ωB97X-D3(BJ) predicts that gaseous Nb(NtBu)(NEt2)2 (name: (tert-butylimido)bis(diethylamido)niobium) has a lowest Hirshfeld spin population on one diethylamido ligand of 0.01 and a highest Hirshfeld spin population on one diethylamido ligand of 0.02.

r²SCAN+rVV10 predicts that NH3 adsorbed on fluorinated anatase TiO2(001), with 4.7 terminal F per nm² (adsorbed without dissociation, 0.78/nm²) (remark: the real surface's reconstruction is left out) has a shortest N(adsorbate)-Ti(surface) bond length of 2.19 Å, a shortest H-bond distance r(H···F), adsorbate N-H donor of 2.18 Å and a largest Δr(N–H) upon adsorption of 0.008 Å.